Calculated properties

Ba6Ti3O14 (space group C2/c); r2SCAN+rVV10; volume 14 Å3/atom
LiVO3 (space group P21/c); r2SCANh; volume 12 Å3/atom
Mg47Zn6OsN36 (space group P-6); r2SCAN; volume 12 Å3/atom
AlKOS (space group Cmce); r2SCAN+rVV10; volume 21 Å3/atom
Au3Cu4PbO12 (space group Im-3); r2SCAN; volume 10 Å3/atom
Ba3Ti2O8 (space group C2/m); r2SCAN+U+rVV10; volume 14 Å3/atom
PtHfB (space group Pmmm); r2SCAN; volume 14 Å3/atom
NbRuO4 (space group P-42_1m); r2SCAN; volume 11 Å3/atom
Ca2AlPCl4 (space group P-3m1); r2SCAN; volume 27 Å3/atom
Bi4Ta3IO16 (space group P1); r2SCAN+rVV10; volume 14 Å3/atom
bismuth oxytelluride (Bi2O2Te) (space group I4/mmm); HSE06; volume 20 Å3/atom
ZnCsI3 (space group Cmc2_1); r2SCAN+rVV10; volume 42 Å3/atom
Al4Ge3O12 (space group C2/m); HSE06; volume 10 Å3/atom
Bi2Y3CsSe2 (space group R-3m); r2SCAN+rVV10; volume 32 Å3/atom
SiTeS (space group P2_1/c); HSE06+D3; volume 27 Å3/atom
InScTeO6 (space group P321); r2SCAN; volume 12 Å3/atom